DFT results

V4W3 (I4/mmm) / PET-OMAD-S (machine-learned potential) (remark: without LO-TO splitting) / highest phonon wavenumber at q = 0 (without LO–TO splitting): 301 cm-1
SrPd₄Si₂ (strontium palladium silicide) (P4₂/mnm) / DFT (PBEsol) (remark: without LO-TO splitting) / highest phonon wavenumber at q = 0 (without LO–TO splitting): 319 cm-1
ordered ZnS₀.₈Te₀.₂ (I4̄) / MACE-MPA-0 (machine-learned potential) (remark: without LO-TO splitting) / highest phonon wavenumber at q = 0 (without LO–TO splitting): 288 cm-1
La5CS4 (I4/m) / MACE-MPA-0 (machine-learned potential) (remark: without LO-TO splitting) / highest phonon wavenumber at q = 0 (without LO–TO splitting): 240 cm-1
Mn2Fe (C2/c) / MACE-MPA-0 (machine-learned potential) (remark: without LO-TO splitting) / highest phonon wavenumber at q = 0 (without LO–TO splitting): 231 cm-1
ordered Hf₀.₅Ti₀.₅B₂ (I4̄m2) / SevenNet-0+D3(BJ) (machine-learned potential) (remark: without LO-TO splitting) / highest phonon wavenumber at q = 0 (without LO–TO splitting): 912 cm-1
Sc₆PtSe₂ (scandium platinum selenide) (P6̄2m) / DFT (PBEsol) (remark: without LO-TO splitting) / highest phonon wavenumber at q = 0 (without LO–TO splitting): 276 cm-1
Ag₂Zn₂TeO₆ (C2/m) / DFT (PBEsol) (remark: without LO-TO splitting) / highest phonon wavenumber at q = 0 (without LO–TO splitting): 642 cm-1
CaHfIr intermetallic (P4/nmm) / DFT (PBEsol) (remark: without LO-TO splitting) / highest phonon wavenumber at q = 0 (without LO–TO splitting): 189 cm-1
PbMn₂Cl₆ (lead manganese chloride) (P3̄1m) / DFT (PBEsol) (remark: without LO-TO splitting) / highest phonon wavenumber at q = 0 (without LO–TO splitting): 255 cm-1
Cd₂ZnSeTe₂ (I4̄m2) / PET-MAD-S 1.6 (machine-learned potential) (remark: without LO-TO splitting) / highest phonon wavenumber at q = 0 (without LO–TO splitting): 188 cm-1
Sc6MoAs2 (P-62m) / PET-OMAD-S (machine-learned potential) (remark: without LO-TO splitting) / highest phonon wavenumber at q = 0 (without LO–TO splitting): 288 cm-1
Zr2TiGe2 (P4/mbm) / PET-MAD-S 1.6 (machine-learned potential) (remark: without LO-TO splitting) / highest phonon wavenumber at q = 0 (without LO–TO splitting): 251 cm-1
Pd₂NiAu intermetallic (R3̄m) / MACE-MPA-0 (machine-learned potential) (remark: without LO-TO splitting) / highest phonon wavenumber at q = 0 (without LO–TO splitting): 237 cm-1
PtCuAl₄ intermetallic (C2/m) / PET-OMAD-S (machine-learned potential) (remark: without LO-TO splitting) / highest phonon wavenumber at q = 0 (without LO–TO splitting): 312 cm-1
MoBiO₄ (molybdenum bismuth oxide) (Pnc2) / DFT (PBEsol) (remark: without LO-TO splitting) / highest phonon wavenumber at q = 0 (without LO–TO splitting): 721 cm-1
PdNi₅ intermetallic (P6̄2m) / MEAM (force field) (remark: without LO-TO splitting) / highest phonon wavenumber at q = 0 (without LO–TO splitting): 281 cm-1
Mg2Y3In (P4/mmm) / DFT (PBEsol) (remark: without LO-TO splitting) / highest phonon wavenumber at q = 0 (without LO–TO splitting): 227 cm-1
Mg₃PtPd intermetallic (Cmcm) / DFT (PBEsol) (remark: without LO-TO splitting) / highest phonon wavenumber at q = 0 (without LO–TO splitting): 314 cm-1
Sc6Te3SeS2 (C2/m) / PET-OMat-S (machine-learned potential) (remark: without LO-TO splitting) / highest phonon wavenumber at q = 0 (without LO–TO splitting): 331 cm-1
Sc₂Au₃Ag intermetallic (P4mm) / PET-OMAD-S (machine-learned potential) (remark: without LO-TO splitting) / highest phonon wavenumber at q = 0 (without LO–TO splitting): 232 cm-1
Mg6SSe5 (C2/m) / GAM (remark: without LO-TO splitting) / highest phonon wavenumber at q = 0 (without LO–TO splitting): 310 cm-1
ZrWSi (zirconium tungsten silicide) (Pnma) / PET-MAD-S 1.6 (machine-learned potential) (remark: without LO-TO splitting) / highest phonon wavenumber at q = 0 (without LO–TO splitting): 385 cm-1
CaSn2Se3 (C2/m) / DFT (PBEsol) (remark: doubtful: it relaxed to a cell whose proportions differ from the given one's by over 8%; without LO-TO splitting) / highest phonon wavenumber at q = 0 (without LO–TO splitting): 187 cm-1
W₅As₄ (tungsten arsenide) (I4/m) / DFT (PBEsol) (remark: without LO-TO splitting) / highest phonon wavenumber at q = 0 (without LO–TO splitting): 311 cm-1
PtSnTe (platinum tin telluride) (Pca2₁) / PET-OMAD-S (machine-learned potential) (remark: without LO-TO splitting) / highest phonon wavenumber at q = 0 (without LO–TO splitting): 182 cm-1
Co2Pt5Ni3 (C2/m) / DFT (PBEsol) (remark: without LO-TO splitting) / highest phonon wavenumber at q = 0 (without LO–TO splitting): 245 cm-1
Nb2RuSi2 (P4/mbm) / DFT (PBEsol) (remark: without LO-TO splitting) / highest phonon wavenumber at q = 0 (without LO–TO splitting): 449 cm-1
Ca2Pd6Ge3 (P-62m) / DFT (PBEsol) (remark: without LO-TO splitting) / highest phonon wavenumber at q = 0 (without LO–TO splitting): 245 cm-1
Ca₂ZnNAs (P2₁/m) / DFT (PBEsol) (remark: without LO-TO splitting) / highest phonon wavenumber at q = 0 (without LO–TO splitting): 628 cm-1
Fe₃Co₂Pt intermetallic (P3̄m1) / SevenNet-l3i5 (machine-learned potential) (remark: without LO-TO splitting) / highest phonon wavenumber at q = 0 (without LO–TO splitting): 296 cm-1
InAlBP3 (Pmn21) / PET-OMat-S (machine-learned potential) (remark: without LO-TO splitting) / highest phonon wavenumber at q = 0 (without LO–TO splitting): 670 cm-1